| crystal | space group | method | volume-normalised absorption cross-section of a small spherical particle in water over 400–700 nm [μm²/μm³] | volume-normalised absorption cross-section of a small spherical particle in water over 700–1350 nm [μm²/μm³] |
|---|---|---|---|---|
| AcScPd₂Ga₂ intermetallic | P3̄m1 | r²SCAN | 22 | 6.0 |
| Zn₂Al₇ intermetallic | P3̄1m | r²SCAN | 3.3 | 0.96 |
| BaAg2Al2 | I4/mmm | r²SCAN | 24 | 4.4 |
| Ti₂NbIn intermetallic | P4/mmm | r²SCAN | 12 | 5.2 |
| Ir3ZnAl2 | P4/mmm | r²SCAN | 16 | 9.3 |
| ordered ZrAs₀.₅P₀.₅ | R3m | r²SCAN | 13 | 4.9 |
| LiSr₄Ag₃ intermetallic | Pmm2 | r²SCAN | 57 | 5.7 |
| Hf₃IrZn₂ intermetallic | P3̄m1 | r²SCAN | 16 | 4.5 |
| La2PdGe3 | Fmmm | r²SCAN | 13 | 4.9 |
| ZrNb6Sn6 | P6/mmm | r²SCAN | 13 | 4.5 |
| Mg₈ZnIn₂ intermetallic | Immm | r²SCAN | 6.2 | 2.4 |
| IrLa₈Se₄S₃ | R3̄m | r2SCAN+rVV10 | 18 | 16 |
| MgIn₄Bi intermetallic | Cmcm | r²SCAN | 6.2 | 1.6 |
| Y₂Zn₂Ga intermetallic | Cmmm | r²SCAN | 17 | 7.8 |
| Y6Ag5Al | Cmmm | r²SCAN | 27 | 8.4 |
| PrRu2P2 | I4/mmm | r²SCAN | 16 | 7.7 |